Calculated properties

Compound	Symmetry	System	Theory	Remark	Result
bare W(110) slab	-	tetrakis(dimethylamido)hafnium adsorbed on a full inhibitor layer of methanethiol (bound by MeSH → CH3S* + ½ H2; 8.1 per nm²), 1.48 nm² supercell, gas pressure 10 Pa	transition-state theory on rev-vdW-DF2//r2SCAN+rVV10	not checked against measurements; with estimated vibrations	lg θeq for molecular adsorption at 250 °C, with no reactions considered -10.0
P-doped silica glass (PSG, atomic P/Si = 1/8, Si32P4O74 supercell)	-	reaction Si-O + HBr → Si-Br + H-O of one molecule with one Si-O bond, attack on Si bonded to 4 O, cleaving one typical 1.61 Å bond to O that bridges 2 Si at 162°	r2SCAN on r2SCAN+rVV10 geometries	barely checked against measurements; the glass is a bond-switching model; probably about 0.2 eV too low, to judge by coupled cluster on molecules; the attacked bond doesn't fully break	energy of the activated complex relative to the free gas and the bare glass 2.08 eV; ETS − E(lowest state of the molecule beside the bond) 2.14 eV
TiOsGe	Ima2, no. 46	r²SCAN geometry, c < a < b setting	HSE06	-	ballistic conductance per unit area across the (001) plane 0.0896 ×10¹⁵ S/m²; ballistic conductance per unit area across the (100) plane 0.166 ×10¹⁵ S/m²; ballistic conductance per unit area across the (010) plane 0.0826 ×10¹⁵ S/m²; ballistic conductance per unit area across the (110) plane 0.157 ×10¹⁵ S/m²; ballistic conductance per unit area across the (101) plane 0.135 ×10¹⁵ S/m²; ballistic conductance per unit area across the (011) plane 0.0924 ×10¹⁵ S/m²
Nb2N	P-31m, no. 162	niobium-site tungsten (W_{Nb})	r2SCAN	-	W Bader charge 0.31 e; magnetic moment on the W atom 0.0 Bohr magnetons; Ω_rel -2.1 Å^3; nearest W–N separation 2.10 Å
V3Ga2N	P4_132, no. 213	relaxed using the r2SCAN functional	HSE06 + Boltzmann transport with a constant mean free path	the same calculation in r2SCAN missed its lab check; a lower, magnetic state may exist; the mean Hall coefficient's sign depends on the scattering that is assumed	weak-field ordinary Hall coefficient at 295 K 11.0 ×10⁻¹⁰ m³/C
bare Ru(0001)	-	band of the C-H stretch of CH3 bonded to N (the higher in wavenumber of 2 such; 2 modes per cell) at the reacting site before the step NMe2* + H* → HNMe2 (earlier: HNMe2 dissociates at a bond to H), 1.0 nm² cell	r2SCAN+rVV10	-	average interatomic distance in the bonds that stretch 1.099 Å; Cartesian spring constant between the bonded atoms along the internuclear axis 28.4 eV/Å²
the gas-phase dissociation ScFCl2⁻ → ScFCl + Cl⁻	-	-	ωB97M-V//ωB97X-D3(BJ)	not checked against measurements	D(0 K) 3.19 eV
(0001)-oriented α-quartz (SiO2) with 9.7 × 10¹⁴ geminal surface hydroxyls per cm²	-	etch step (*O)SiF3 + NH3(g) → *OH + SiF3(NH2)(g) (NH3 breaking the last Si-O back bond; once the site has reacted with 1 HF), periodic slab with a lateral area of 1.44 nm²	HSE06-D3(BJ)//r2SCAN+rVV10 with a ωB97M-V cluster correction	not checked against measurements	adsorption energy of the pre-reaction complex (negative if exothermic) -0.76 eV; ΣE(isolated products) − ΣE(isolated reactants) 0.83 eV; reaction energy from separated reactants to adsorbed products 0.02 eV